At the r²SCAN level, a Ga atom (bonded to 4 O; 3.81 Å from the defect) at an O vacancy (charge 0; the missing O was bonded to 1 In, 1 Ga and 1 Zn; nearest metals Zn at 1.4 Å, Ga at 1.7 Å, In at 1.9 Å, Zn at 2.8 Å and Zn at 3.4 Å) in a-InGaZnO4 at a low density of 5.53 g/cm³ (remark: such values missed their lab check; a learned potential made the glass) shows a C_Q (e²qQ/h) of ⁷¹Ga of 19.3 MHz and a quadrupole asymmetry parameter η of 0.50.

At the r²SCAN level, a Ga atom (neighbours O at 1.84, 1.88, 1.91 and 1.93 Å; nearest metal Ga at 2.95 Å; 2.35 Å from the defect) at an O vacancy (charge +2; the missing O was bonded to 1 In and 2 Ga; nearest metals Ga at 2.3 Å, Ga at 2.3 Å, Ga at 2.6 Å, Ga at 2.8 Å and In at 3.1 Å) in indium gallium oxide (amorphous, 1 In per 1 Ga) (remark: such values missed their lab check; a learned potential made the glass) shows a C_Q (e²qQ/h) of ⁷¹Ga of 25.1 MHz and a quadrupole asymmetry parameter η of 0.27.

According to r²SCAN, a Ga atom (bonded to 5 O; 3.79 Å from the defect) at interstitial H (charge -1; as H on metal; nearest metals Ga at 1.5 Å, Ga at 2.3 Å, Ga at 3.0 Å, Ga at 3.4 Å and Ga at 3.5 Å) in amorphous-phase Ga2O3 (remark: such values missed their lab check; a learned potential made the glass; usually not the lowest form at this charge; includes a lasting rearrangement of the glass; the sign means little, as η is near 1) has a C_Q (e²qQ/h) of ⁷¹Ga of 15.5 MHz and a quadrupole asymmetry parameter η of 0.96.

At the r²SCAN with semicore states level, a Ga atom (bonded to 5 O at 1.83 to 2.15 Å) in gallium zinc oxide (amorphous, 5 Ga per 1 Zn) (defect-free quenched configuration #1) (remark: such values missed their lab check; a learned potential made the glass) shows a C_Q (e²qQ/h) of ⁷¹Ga of -21.0 MHz.

At the HSE06 on r²SCAN geometries level, a Ga atom (neighbours O at 1.81, 1.84, 1.93 and 2.14 Å; H at 1.72 Å; nearest metal Ga at 2.78 Å; 1.72 Å from the defect) at an O vacancy holding one H (charge +1; as H on metal; the missing O was bonded to 4 Ga; nearest metals Ga at 1.8 Å, Ga at 2.0 Å, Ga at 2.2 Å, Ga at 2.2 Å and Ga at 3.3 Å) in indium gallium oxide (amorphous, 1 In per 2 Ga) (remark: such values missed their lab check; a learned potential made the glass) shows a C_Q (e²qQ/h) of ⁷¹Ga of -26.9 MHz and a quadrupole asymmetry parameter η of 0.51.

At the r²SCAN level, a Ga atom (with a share of the trapped electrons; neighbours O at 1.87, 1.88 and 1.97 Å; nearest metal Ga at 2.47 Å; 1.71 Å from the defect) at an O vacancy (charge 0; the missing O was bonded to 3 Ga; nearest metals Ga at 1.4 Å, Ga at 1.7 Å, Ga at 2.1 Å, Ga at 3.5 Å and Ga at 3.5 Å) in amorphous In-Ga-Zn-O (In:Ga:Zn = 1:3:2) (remark: such values missed their lab check; a learned potential made the glass; the sign means little, as η is near 1) shows a C_Q (e²qQ/h) of ⁷¹Ga of -24.7 MHz and a quadrupole asymmetry parameter η of 0.97.

According to r²SCAN, a Ga atom (bonded to 4 O; 2.70 Å from the defect) at interstitial H (charge -1; as a hydroxyl; nearest metals Ga at 2.4 Å, Zn at 2.4 Å, Ga at 2.7 Å, Ga at 2.9 Å and Ga at 2.9 Å) in amorphous Ga-Zn oxide (Ga:Zn = 2:1) (remark: such values missed their lab check; a learned potential made the glass; metals trap two of the electrons, and in HSE06 such forms are almost never as stable as charge +1; includes a lasting rearrangement of the glass) has a C_Q (e²qQ/h) of ⁷¹Ga of -21.4 MHz and a quadrupole asymmetry parameter η of 0.41.

According to HSE06 on r²SCAN geometries, a Ga atom (bonded to 4 O at 1.84 to 1.89 Å) (the lower in coupling of 2 such) in amorphous In-Ga-Zn-O (In:Ga:Zn = 1:4:1) (defect-free quenched configuration #2) (remark: such values missed their lab check; a learned potential made the glass) has a C_Q (e²qQ/h) of ⁷¹Ga of -18.5 MHz.

According to HSE06 on r²SCAN geometries, a Ga atom (bonded to 4 O; 2.67 Å from the defect) at an O vacancy holding one H (charge +1; as H on metal; the missing O was bonded to 2 In and 1 Ga; nearest metals In at 2.1 Å, In at 2.4 Å, Zn at 2.6 Å, Ga at 2.7 Å and Zn at 3.1 Å) in amorphous In-Ga-Zn oxide (In:Ga:Zn = 2:1:1) (remark: such values missed their lab check; a learned potential made the glass; the sign means little, as η is near 1) has a C_Q (e²qQ/h) of ⁷¹Ga of -30.4 MHz.

At the r²SCAN level, a Ga atom (bonded to 4 O at 1.81 to 1.91 Å) (the higher in coupling of 2 such) in amorphous In-Ga-Zn oxide (In:Ga:Zn = 2:2:1) (defect-free, quenched sample 8) (remark: such values missed their lab check; a learned potential made the glass) shows a C_Q (e²qQ/h) of ⁷¹Ga of 22.9 MHz and a quadrupole asymmetry parameter η of 0.54.

According to r²SCAN with semicore states, a Ga atom (bonded to 4 O at 1.81 to 1.96 Å) in amorphous In-Ga-Zn oxide (In:Ga:Zn = 1:1:4) (defect-free, quenched sample 4) (remark: such values missed their lab check; a learned potential made the glass) has a C_Q (e²qQ/h) of ⁷¹Ga of -26.5 MHz.